Computed values

hexagonal TiB2, Sc_Ti, site fraction 1/8 by r2SCAN+D3(BJ)-ATM => ΔE_sub 0.68 eV
HfTaB2 (P4/mmm), (110) surface, 7.0 Å film by r2SCAN+rVV10 (remark: doubtful) => mean density of states in a window of roughly ±0.2 eV centred on E_F 0.626 states/eV per atom
rock-salt BaSe (Fm-3m), (001) surface, 9.9 Å film by HSE06+D3(BJ) => calculated direct band gap 2.748 eV; vs experimental value: bulk BaSe (NaCl structure, Fm-3m): smallest direct gap 3.66 eV (2 K, at X)
ZrWAl6 (C2/m, no. 12), H_i^×, in-plane biaxial strain of +1%, (001)-oriented ({101} in the tetragonal setting), supercell size 24 atoms by DFT-PBEsol => maximum displacement of a host atom from its unrelaxed position 0.073 Å
HfN (P63/mmc, no. 194), (10-10) surface plane, 5.5 Å slab by AM05 => work function Φ 3.20 eV; vs experimental value: HfN (Fm-3m): work function 3.7 eV
ordered In0.8Ga0.2As (Imm2, no. 44), (100) surface plane, 4.3 Å slab by DFT-PBEsol => ionization potential (IP) 5.10 eV
MoSiC2 (P3m1, no. 156), V_Si^× (site 1 of 2), 32-atom supercell by DFT-PBEsol => mean density of states in a window of roughly ±0.4 eV centred on E_F 0.419 states/eV per atom
Ru3Al2Si (P-3m1, no. 164) by LAK (remark: doubtful: it includes the strain energy of another functional's geometry) => E_form -0.76 eV atom⁻¹
ordered Sn0.5Ge0.5S2 (I41/a, no. 88), nanosheet, 2L by DFT-r2SCAN => ionization potential (IP) 6.10 eV
AlB2N3 (P3m1), (11-20) surface, 5.5 Å film by DFT-PBEsol => conduction band minimum below the vacuum level 2.57 eV
AuSbS2 (P4mm, no. 99) by RPBE+D3 (remark: doubtful: it includes the strain energy of another functional's geometry) => E_form -0.01 eV atom⁻¹
Sc2ZrAs2Se2 (Pmmm, no. 47), V_As^× (6-fold site), 28-atom supercell by DFT-PBEsol => avg. 1NN radial relaxation around the defect (+ outward, − inward) 0.033 Å, maximum displacement of a host atom from its unrelaxed position 0.075 Å
Pb4Zr2HfTiO12 (Amm2, no. 38) by DFT-PBEsol => crystallographic density D_x 8.572 g/cm3, mean NN distance 2.071 Å, a-axis length 8.107 Å, b-axis lattice constant 8.108 Å, lattice constant c 8.426 Å, mean Ti–neighbor distance (5 nearest neighbors) 1.950 Å
AlN, (10-10) surface plane, 13.5 Å slab by PBE+D3 => calculated band-gap energy 2.83 eV; vs experimental value: bulk AlN (P63mc): band gap 6.28 eV
Bi3SbSe3Te3 (Pm, no. 6) by DFT-HSE06 => calculated band-gap energy 0.37 eV
α-MgH2, (100) surface plane, 13.5 Å slab by PET-MAD-S 1.6+D3(BJ) (machine-learned potential) => surface formation energy 0.81 J/m^2
ThPd2H2 (P6/mmm, no. 191), (11-20) surface plane, 9.2 Å slab by DFT-PBEsol => mean density of states in a window of roughly ±0.2 eV centred on E_F 0.462 states/eV per atom
In3Al2As2Sb3 (Imm2, no. 44), (100) surface plane, 6.7 Å slab by DFT-PBE => conduction band minimum below the vacuum level 4.59 eV
gamma-Y2Si2O7, (010) surface plane, 16.2 Å slab by HSE06@PBE => conduction band minimum below the vacuum level 1.84 eV
Mg2TiSiO6 (R3, no. 146) by DFT-PBE => calculated largest spacing between adjacent energy levels near the Fermi level 3.508 eV, calculated gap between the highest occupied and lowest unoccupied levels 3.508 eV
Hf3TiO8 (C222) by DFT-HSE06 (remark: doubtful: it includes the strain energy of another functional's geometry) => energy of mixing ΔE_mix (reference states: TiO2 and HfO2, both in space group I41/amd) 16.65 meV atom⁻¹
Ge2SiN4 (Pm, no. 6), V_N^× (site 8 of 8), 28-atom supercell by DFT (LDA) (remark: doubtful) => total spin magnetic moment of the cell 0.243 μB, largest local magnetic moment (spin contribution) 0.050 μB
GaNO4 (I-4, no. 82), (100) surface plane, 9.1 Å slab by DFT-PBEsol => calculated band-gap energy 3.07 eV
Sc2GaAl3N6 (C2/m, no. 12) by MACE-MPA-0 (machine-learned potential) => E_form -1.16 eV atom⁻¹